formula & symmetry & functional & remark & mixing energy relative to Nb3Mo2CrN6 and Nb3Mo2CrC6 in the C2/m structure [meV per atom] \\
\hline
monoclinic Nb3Mo2CrC2N4 & Cm, No. 8 & PBEsol & doubtful & -29.37 \\